Simulation summary

Li2TaNbO6 [R3], +2.4% biaxial strain in the (0001) plane, other dimensions held by PBE -> mean distance to the closest neighbouring atom 1.961 angstrom, smallest first-neighbour distance of oxygen 1.902 angstrom, longest O–X distance (X = first-shell neighbor) 2.312 angstrom
GeSi2N4 [Pm], -3% uniaxial strain along [001], other dimensions held by PBE -> mean distance to the closest neighbouring atom 1.747 angstrom, smallest first-neighbour distance of silicon 1.722 angstrom, longest Si–X distance (X = first-shell neighbor) 1.770 angstrom
NbTi2Hf3N6 [Amm2], under +1.12% shear between [001] and [010] by PBE -> mean distance to the closest neighbouring atom 2.191 angstrom, smallest first-neighbour distance of nitrogen 2.174 angstrom, longest N–X distance (X = first-shell neighbor) 2.263 angstrom
ZnCdS2 [P63mc], +2% equibiaxial strain in (10-10), other strain components zero by PBEsol -> mean distance to the closest neighbouring atom 2.402 angstrom, smallest first-neighbour distance of sulfur 2.347 angstrom, longest S–X distance (X = first-shell neighbor) 2.555 angstrom
Ga2InLuO6 [R3], fixed ScInGa2O6 cell by PBEsol -> mean distance to the closest neighbouring atom 1.966 angstrom, average distance from the Lu site to its 6 nearest neighbors 2.193 angstrom
CaMnAsBi [I4/mmm], +4.5% equibiaxial strain in (001), other strain components zero by PBE -> mean distance to the closest neighbouring atom 2.959 angstrom, smallest first-neighbour distance of calcium 3.433 angstrom, longest Ca–X distance (X = first-shell neighbor) 3.470 angstrom
6H-SiC, uniaxially strained by +1% along [11-20], zero transverse strain by PBE -> mean distance to the closest neighbouring atom 1.898 angstrom, smallest first-neighbour distance of silicon 1.898 angstrom, longest Si–X distance (X = first-shell neighbor) 1.906 angstrom
HfSnS2Se2, sheet, +1.5% biaxial strain in its plane by PBEsol -> mean distance to the closest neighbouring atom 2.599 angstrom, geometric thickness (center to center of the outermost atoms) 3.223 angstrom, smallest first-neighbour distance of sulfur 2.555 angstrom, longest S–X distance (X = first-shell neighbor) 2.591 angstrom
TmN [Fm-3m], under +3.6% shear between [001] and [110] by PBE -> mean distance to the closest neighbouring atom 2.413 angstrom, smallest first-neighbour distance of nitrogen 2.413 angstrom, longest N–X distance (X = first-shell neighbor) 2.413 angstrom
ZnCd2NiMg2 [F222], uniaxially strained by +2% along [100], zero transverse strain by r²SCAN -> mean distance to the closest neighbouring atom 2.649 angstrom, smallest first-neighbour distance of cadmium 2.706 angstrom, longest Cd–X distance (X = first-shell neighbor) 3.564 angstrom
PdCs2I6 [Fm-3m], uniaxially strained by +2% along [110], zero transverse strain by PBEsol -> mean distance to the closest neighbouring atom 2.969 angstrom, smallest first-neighbour distance of palladium 2.688 angstrom, longest Pd–X distance (X = first-shell neighbor) 2.690 angstrom
SnCu3 [Fm-3m], fixed Ge3Sn cell by PBEsol -> mean distance to the closest neighbouring atom 2.974 angstrom, average distance from the Cu site to its 8 nearest neighbors 2.974 angstrom
Ag5InSnSb [Pmm2], +3% biaxial strain in the (001) plane, other dimensions held by PBEsol -> mean distance to the closest neighbouring atom 2.932 angstrom, smallest first-neighbour distance of tin 2.944 angstrom
ScAl2N3 [P3m1], on the lattice of GaAl2N3 by PBEsol -> mean distance to the closest neighbouring atom 1.870 angstrom, average distance from the Sc site to its 4 nearest neighbors 1.993 angstrom
Cu2ClBr [P3m1], +1.6% equibiaxial strain in (0001), other strain components zero by PBE -> mean distance to the closest neighbouring atom 2.417 angstrom, smallest first-neighbour distance of copper 2.358 angstrom, longest Cu–X distance (X = first-shell neighbor) 2.516 angstrom
CsBr [Pm-3m], fixed CsCl cell by PBEsol -> mean distance to the closest neighbouring atom 3.521 angstrom, average distance from the Br site to its 8 nearest neighbors 3.521 angstrom